First-principles data

Task: estimate the r2SCAN+rVV10 result for the reaction AlMe3 → AlMe2* + Me* (dissociative adsorption) on bare α-quartz SiO2(0001), closed by siloxane bridges (1.44 nm² cell).
Answer: ZPE(TS) − ZPE(adsorbed reactants) 0.05 eV, zero-point correction to ETS − E(separated reactants) 0.13 eV and zero-point vibrational energy (ZPVE) correction to the adsorption energy prior to reaction 0.07 eV